Computed values

CaCu5Si2 [Immm] by DFT (r2SCAN) -> plasma frequency 5.75 eV, rms Fermi velocity 7.26 ×10⁵ m/s, resistivity times mean free path 11.2 ×10⁻¹⁶ Ω m², lowest plasma frequency 5.41 eV, highest plasma frequency 6.08 eV, resistivity times mean free path along best axis 10.1 ×10⁻¹⁶ Ω m²
Mo2N [R-3m] by DFT (r2SCAN) -> plasma frequency 4.65 eV, rms Fermi velocity 4.31 ×10⁵ m/s, resistivity times mean free path 10.4 ×10⁻¹⁶ Ω m², lowest plasma frequency 3.90 eV, highest plasma frequency 4.98 eV, resistivity times mean free path along best axis 9.36 ×10⁻¹⁶ Ω m²
RhPt12Ga3 [P4/mmm] by DFT (r2SCAN) -> plasma frequency 3.55 eV, rms Fermi velocity 2.96 ×10⁵ m/s, resistivity times mean free path 12.9 ×10⁻¹⁶ Ω m², lowest plasma frequency 3.00 eV, highest plasma frequency 3.79 eV, resistivity times mean free path along best axis 11.5 ×10⁻¹⁶ Ω m²
Au2PtSr6 [Pnnm] by DFT (r2SCAN) -> plasma frequency 1.45 eV, rms Fermi velocity 3.08 ×10⁵ m/s, resistivity times mean free path 79.1 ×10⁻¹⁶ Ω m², lowest plasma frequency 1.29 eV, highest plasma frequency 1.68 eV, resistivity times mean free path along best axis 59.8 ×10⁻¹⁶ Ω m²
Al5Ba5Pb [P-6m2] by DFT (r2SCAN) -> plasma frequency 2.27 eV, rms Fermi velocity 4.86 ×10⁵ m/s, resistivity times mean free path 51.4 ×10⁻¹⁶ Ω m², lowest plasma frequency 2.07 eV, highest plasma frequency 2.36 eV, resistivity times mean free path along best axis 48.4 ×10⁻¹⁶ Ω m²
Rh2YZn [Fm-3m] by DFT (r2SCAN) -> plasma frequency 5.17 eV, rms Fermi velocity 5.70 ×10⁵ m/s, resistivity times mean free path 11.0 ×10⁻¹⁶ Ω m²
Au4HRb7 [C2/m] by DFT (r2SCAN) -> plasma frequency 1.79 eV, rms Fermi velocity 3.01 ×10⁵ m/s, resistivity times mean free path 50.7 ×10⁻¹⁶ Ω m², lowest plasma frequency 1.60 eV, highest plasma frequency 1.93 eV, resistivity times mean free path along best axis 42.4 ×10⁻¹⁶ Ω m²
Mg2NiPd9 [P4/mmm] by DFT (r2SCAN) -> plasma frequency 4.42 eV, rms Fermi velocity 3.41 ×10⁵ m/s, resistivity times mean free path 11.2 ×10⁻¹⁶ Ω m², lowest plasma frequency 4.13 eV, highest plasma frequency 4.56 eV, resistivity times mean free path along best axis 10.5 ×10⁻¹⁶ Ω m²
Ag by DFT (r2SCAN) -> plasma frequency 9.32 eV, rms Fermi velocity 14.9 ×10⁵ m/s, resistivity times mean free path 8.54 ×10⁻¹⁶ Ω m²; vs experiment: plasma energy = 9 eV
Cr4RhIr [F-43m] by DFT (r2SCAN) -> plasma frequency 3.91 eV, rms Fermi velocity 3.65 ×10⁵ m/s, resistivity times mean free path 13.8 ×10⁻¹⁶ Ω m²
GeNi4Pt2 [P1] by DFT (r2SCAN) -> plasma frequency 3.11 eV, rms Fermi velocity 2.22 ×10⁵ m/s, resistivity times mean free path 15.3 ×10⁻¹⁶ Ω m², lowest plasma frequency 2.98 eV, highest plasma frequency 3.25 eV, resistivity times mean free path along best axis 13.9 ×10⁻¹⁶ Ω m²
Al4Ge2PtY [R-3m] by DFT (r2SCAN) -> plasma frequency 3.70 eV, rms Fermi velocity 7.38 ×10⁵ m/s, resistivity times mean free path 28.9 ×10⁻¹⁶ Ω m², lowest plasma frequency 2.59 eV, highest plasma frequency 4.15 eV, resistivity times mean free path along best axis 22.3 ×10⁻¹⁶ Ω m²
ordered Ta0.8Nb0.2Se2 [R3m] by r2SCAN+rVV10 -> plasma frequency 1.89 eV, rms Fermi velocity 2.61 ×10⁵ m/s, resistivity times mean free path 39.6 ×10⁻¹⁶ Ω m², lowest plasma frequency 0.67 eV, highest plasma frequency 2.26 eV, resistivity times mean free path along best axis 27.2 ×10⁻¹⁶ Ω m²
Al3AuSr [I4mm] by DFT (r2SCAN) -> plasma frequency 5.47 eV, rms Fermi velocity 8.37 ×10⁵ m/s, resistivity times mean free path 14.0 ×10⁻¹⁶ Ω m², lowest plasma frequency 5.36 eV, highest plasma frequency 5.52 eV, resistivity times mean free path along best axis 13.1 ×10⁻¹⁶ Ω m²
Ag2MgZn6 [Immm] by DFT (r2SCAN) -> plasma frequency 7.48 eV, rms Fermi velocity 11.2 ×10⁵ m/s, resistivity times mean free path 10.4 ×10⁻¹⁶ Ω m², lowest plasma frequency 7.42 eV, highest plasma frequency 7.53 eV, resistivity times mean free path along best axis 9.61 ×10⁻¹⁶ Ω m²
buckhornite (AuBiPb2S3Te2) by r2SCAN+rVV10 -> plasma frequency 2.23 eV, rms Fermi velocity 8.46 ×10⁵ m/s, resistivity times mean free path 86.3 ×10⁻¹⁶ Ω m², lowest plasma frequency 0.13 eV, highest plasma frequency 2.93 eV, resistivity times mean free path along best axis 51.2 ×10⁻¹⁶ Ω m²